First-principles data

r²SCAN gives an O atom (bonded to 2 Ga and 1 Zn; 2.96 Å from the defect) at an O vacancy (charge 0; the missing O was bonded to 3 Ga; nearest metals Ga at 1.4 Å, Ga at 1.6 Å, Ga at 3.3 Å, Zn at 3.3 Å and Zn at 3.3 Å) in amorphous 1:3:2 indium-gallium-zinc oxide (remark: not checked against measurements; a learned potential made the glass; with the core hole its sign may differ) an initial-state O 1s core-level binding energy shift relative to the O average in the defect-free film of -0.29 eV and an initial-state O 1s core-level binding energy shift relative to the same atom in the defect-free structure of -0.13 eV.

r²SCAN predicts that an O atom (of a hydroxyl; neighbours Zn at 1.95 Å (which has 4 O), In at 2.17 Å (4 O); H at 0.984 Å; 0.98 Å from the defect) at interstitial H (charge -1; as a hydroxyl; nearest metals Ga at 2.5 Å, Zn at 2.5 Å, In at 2.6 Å, In at 2.6 Å and Zn at 3.3 Å) in InGaZnO₄ (amorphous, quench rate = 3 K/ps) (remark: not checked against measurements; a learned potential made the glass; it may ionize in a larger cell; metals trap two of the electrons, and in HSE06 such forms are almost never as stable as charge +1; without the cell's charged background, about 0.2 eV higher per unit of positive charge; with the core hole its sign may differ) has an initial-state O 1s core-level binding energy shift relative to the O average in the defect-free film of -0.33 eV and an initial-state O 1s core-level binding energy shift relative to the same atom in the defect-free structure of -0.19 eV.

r²SCAN predicts that an O atom (neighbours In at 2.11 Å (which has 5 O), In at 2.30 Å (6 O), In at 2.31 Å (6 O), Zn at 2.45 Å (5 O)) in amorphous indium zinc oxide with an atomic In:Zn ratio of 1:1 (defect-free, melt-quenched sample 2) (remark: not checked against measurements; a learned potential made the glass) has an initial-state O 1s core-level binding energy shift relative to the O average in the defect-free film of -0.16 eV.

r²SCAN gives an O atom (bonded to 3 In and 1 Ga; 3.19 Å from the defect) at an O vacancy (charge +2; the missing O was bonded to 3 In and 1 Zn; nearest metals In at 2.1 Å, Zn at 2.1 Å, In at 2.3 Å, In at 2.7 Å and In at 3.3 Å) in amorphous 2:1:2 indium-gallium-zinc oxide (remark: not checked against measurements; a learned potential made the glass; without the cell's charged background, about 0.2 eV higher per unit of positive charge; with the core hole its sign may differ) an initial-state O 1s core-level binding energy shift relative to the O average in the defect-free film of 0.52 eV and an initial-state O 1s core-level binding energy shift relative to the same atom in the defect-free structure of 0.21 eV.

r²SCAN gives an O atom (bonded to 1 In, 1 Ga and 1 Zn; 3.45 Å from the defect) at interstitial H (charge +1; as a hydroxyl; nearest metals In at 2.7 Å, In at 2.8 Å, In at 2.9 Å, In at 2.9 Å and In at 3.0 Å) in amorphous 2:3:1 indium-gallium-zinc oxide (remark: not checked against measurements; a learned potential made the glass; without the cell's charged background, about 0.2 eV higher per unit of positive charge; with the core hole its sign may differ) an initial-state O 1s core-level binding energy shift relative to the O average in the defect-free film of 0.20 eV and an initial-state O 1s core-level binding energy shift relative to the same atom in the defect-free structure of 0.17 eV.

r²SCAN gives an O atom (neighbours Ga at 1.89 Å (which has 4 O), Zn at 1.95 Å (4 O), Ga at 1.95 Å (5 O); 2.87 Å from the defect) at an O vacancy (charge +2; the missing O was bonded to 1 In, 1 Ga and 2 Zn; nearest metals Zn at 2.6 Å, Zn at 2.9 Å, Ga at 3.1 Å, In at 3.1 Å and In at 3.4 Å) in amorphous In-Ga-Zn oxide (In:Ga:Zn = 3:1:2) (remark: not checked against measurements; a learned potential made the glass; includes a lasting rearrangement of the glass; without the cell's charged background, about 0.2 eV higher per unit of positive charge; with the core hole its sign may differ) an initial-state O 1s core-level binding energy shift relative to the O average in the defect-free film of -0.05 eV and an initial-state O 1s core-level binding energy shift relative to the same atom in the defect-free structure of -0.66 eV.

r²SCAN predicts that an O atom (bonded to 3 Ga; 2.55 Å from the defect) at an O vacancy holding one H (charge -1; as H on metal; the missing O was bonded to 3 Ga; nearest metals Ga at 1.5 Å, Ga at 1.7 Å, Ga at 2.2 Å, Ga at 2.9 Å and Ga at 3.4 Å) in amorphous Ga₂O₃ (a-Ga₂O₃) (remark: not checked against measurements; a learned potential made the glass; metals trap two of the electrons, and in HSE06 such forms are almost never as stable as charge +1; includes a lasting rearrangement of the glass; without the cell's charged background, about 0.2 eV higher per unit of positive charge; with the core hole its sign may differ) has an initial-state O 1s core-level binding energy shift relative to the O average in the defect-free film of -0.52 eV and an initial-state O 1s core-level binding energy shift relative to the same atom in the defect-free structure of -0.31 eV.

r²SCAN gives an O atom (bonded to 3 In and 1 Zn; 2.35 Å from the defect) at interstitial H (charge +1; as a hydroxyl; nearest metals In at 2.4 Å, In at 2.6 Å, In at 2.7 Å, Zn at 2.7 Å and In at 3.1 Å) in amorphous 4:1:1 indium-gallium-zinc oxide (remark: not checked against measurements; a learned potential made the glass; without the cell's charged background, about 0.2 eV higher per unit of positive charge; with the core hole its sign may differ) an initial-state O 1s core-level binding energy shift relative to the O average in the defect-free film of 0.25 eV and an initial-state O 1s core-level binding energy shift relative to the same atom in the defect-free structure of 0.13 eV.

r²SCAN predicts that an O atom (bonded to 3 In; 2.62 Å from the defect) at an O vacancy holding one H (charge +1; as H on metal; the missing O was bonded to 3 In and 1 Zn; nearest metals Zn at 1.6 Å, In at 2.1 Å, In at 2.6 Å, Zn at 3.0 Å and In at 3.0 Å) in amorphous 5:1:3 indium-gallium-zinc oxide (remark: not checked against measurements; a learned potential made the glass; without the cell's charged background, about 0.2 eV higher per unit of positive charge; with the core hole its sign may differ) has an initial-state O 1s core-level binding energy shift relative to the O average in the defect-free film of -0.55 eV and an initial-state O 1s core-level binding energy shift relative to the same atom in the defect-free structure of -0.19 eV.

r²SCAN gives an O atom (neighbours Ga at 1.86 Å (which has 4 O), Zn at 1.99 Å (4 O), In at 2.24 Å (5 O)) in amorphous 1:2:1 indium-gallium-zinc oxide (defect-free, melt-quenched sample 3) (remark: not checked against measurements; a learned potential made the glass) an initial-state O 1s core-level binding energy shift relative to the O average in the defect-free film of 0.22 eV.

r²SCAN predicts that an O atom (bonded to 2 In and 2 Zn; 2.86 Å from the defect) at an O vacancy holding one H (charge -1; as H on metal; the missing O was bonded to 1 In, 1 Ga and 2 Zn; nearest metals In at 1.8 Å, Zn at 2.0 Å, Zn at 2.3 Å, Ga at 2.7 Å and Ga at 3.5 Å) in amorphous In-Ga-Zn oxide (In:Ga:Zn = 2:1:1) (remark: not checked against measurements; a learned potential made the glass; it may ionize in a larger cell; metals trap two of the electrons, and in HSE06 such forms are almost never as stable as charge +1; without the cell's charged background, about 0.2 eV higher per unit of positive charge; with the core hole its sign may differ) has an initial-state O 1s core-level binding energy shift relative to the O average in the defect-free film of -0.13 eV and an initial-state O 1s core-level binding energy shift relative to the same atom in the defect-free structure of 0.06 eV.

r²SCAN gives an O atom (bonded to 2 Ga and 2 Zn; 3.44 Å from the defect) at interstitial H (charge -1; as a hydroxyl; nearest metals Zn at 2.3 Å, Zn at 2.3 Å, Ga at 2.5 Å, Ga at 2.8 Å and In at 3.0 Å) in amorphous 1:1:2 indium-gallium-zinc oxide (remark: not checked against measurements; a learned potential made the glass; metals trap two of the electrons, and in HSE06 such forms are almost never as stable as charge +1; without the cell's charged background, about 0.2 eV higher per unit of positive charge; with the core hole its sign may differ) an initial-state O 1s core-level binding energy shift relative to the O average in the defect-free film of -0.32 eV and an initial-state O 1s core-level binding energy shift relative to the same atom in the defect-free structure of -0.35 eV.